DFT results

Calculations on Mg$_{2}$Pb$_{2}$SnS$_{5}$ (#160) (uniaxially strained by +1.2% along [0001]) with vdW-DF-C09 yield a volume of 22.6 A^3/atom.